1. Pt7Ga (Fm-3m): DFT (r2SCAN) formation energy per atom -0.23 eV atom⁻¹
2. TiO2-II: DFT (r2SCAN) formation energy per atom -3.32 eV atom⁻¹ [observed: TiO2 (rutile, P42/mnm): formation enthalpy -944 kJ/mol (298 K)]
3. KMnTe3 (P-1): r2SCAN+rVV10 formation energy per atom -0.53 eV atom⁻¹
4. C19H52Br (Pmm2): r2SCAN+rVV10 formation energy per atom -0.18 eV atom⁻¹